First-principles data

## Ag₂CsS₃SeV (C2, #5)
r²SCAN+rVV10 results
E_f: -0.79 eV/atom

## Au3Ti8N6 (R-3m), no spin
r2SCAN results
E_f: -1.51 eV/atom

## AcRhSi3 (Cmmm)
r2SCAN results
E_f: -0.63 eV/atom

## In4Sb2S9 (P-3c1)
r2SCAN results
E_f: -0.54 eV/atom

## Mn₃Pt₅ (Cmmm, #65)
r2SCAN results
E_f: -0.64 eV/atom

## Ni₂Zn₃ (I4/mmm, #139)
r2SCAN results
E_f: -0.20 eV/atom

## NbPdTa₁₀ (P4/mmm, #123)
r2SCAN results
E_f: -0.07 eV/atom

## CdMg₄Se₄Te (Imm2, #44)
r²SCAN+rVV10 results
E_f: -1.23 eV/atom

## NaBa4Sb3 (Pnma)
r²SCAN+rVV10 results
E_f: -1.16 eV/atom

## copper(I) hexafluorophosphate (R3̄, #148)
r²SCAN+rVV10 results
E_f: -2.39 eV/atom

## C₈Hf₄MgNb₆Sn₄ (P2/m, #10)
r2SCAN results
E_f: -0.68 eV/atom

## Al₄O₈Sn (C2/m, #12)
r2SCAN results
E_f: -2.83 eV/atom

## Hf8Ti24CuC20S16 (P3m1)
r2SCAN results
E_f: -1.26 eV/atom

## AsB₄Mn₁₀P (I422, #97)
r2SCAN results
E_f: -0.36 eV/atom

## Ag₃SbSe₄ (I4̄2m, #121)
r²SCAN+rVV10 results
E_f: -0.12 eV/atom

## B₄Mg₅N₈Rb₂ (C2/c, #15)
r2SCAN results
E_f: -0.98 eV/atom

## MgSe₂ (Pnnm, #58)
r2SCAN results
E_f: -0.95 eV/atom

## Cs₂Ge₄NiPt₃ (P1, #1)
r2SCAN results
E_f: -0.37 eV/atom

## AlLa₂O₆Sc (P2₁/c, #14)
r2SCAN results
E_f: -3.72 eV/atom

## Ca3InTe4 (Pm-3m)
r2SCAN results
E_f: -1.52 eV/atom

## BeBi₁₈CIn₄Zr₃₀ (P31m, #157)
LDA results
E_f: -0.51 eV/atom

## NSc₃Zr (P6₃/mmc, #194)
r2SCAN results
E_f: -0.85 eV/atom

## NaIrSeS (P3m1)
r²SCAN+rVV10 results
E_f: -0.78 eV/atom

## InSb31O48 (P1)
r²SCANh results
E_f: -1.38 eV/atom